Computed values

formula; case; method; height of O above the clean surface's top atoms [Å]; distance from O to the nearest Ru [Å]; distance from O to the nearest other O of the layer [Å]; Bader charge of O [e]
subsurface interstitial O under the Ru(10-10) surface; the most weakly bound atom of an adsorbed layer of 14.4 O atoms/nm² (10 per cell), with the others left on the surface, most stable site 2.15 to 4.3 Å deep; rev-vdW-DF2; -2.93; 1.91; 4.88; -0.92